compound & space group & functional & compression modulus [GPa] \\
\hline
La$_4$Ir$_2$Cl & R$\bar{3}$m & r2SCAN & 35 \\